When interstitial N in Be2SnSiP4 [I-4] is calculated with the study of a defect (r2SCAN, against HSE06's band edges), the ΔH$_f$ of the defect at E$_F$ = E$_{VBM}$ + E$_g$/2 in its most favorable growth limit is 3.14 eV and the midgap interstitial formation energy E$_{form}$ relative to the elemental phase is 1.14 eV.
When the (100) facet of cubic Ba$_2$BiScO$_6$ [Fm-3m, No. 225] is calculated with r2SCAN, the anion-site hydrogen adsorption energy ΔE$_{ads}$ is -1.70 eV.